4H-carborundum [P63mc, #186], vanadium dopant on a Si site paired with the C vacancy, 4H polytype, charge 0, spin 1/2, on the hexagonal site of C and the hexagonal site of Si, about Cs symmetry, nucleus: Si with 3 C at 1.88 to 1.93 Å, 2.72 Å from the atom with the most spin / r²SCAN on HSE06 geometries (remark: the isotropic part lacks core polarization) / isotropic part of the ²⁹Si hyperfine tensor 186 MHz / anisotropic ²⁹Si hyperfine constant b (A∥ = a + 2b) 17.1 MHz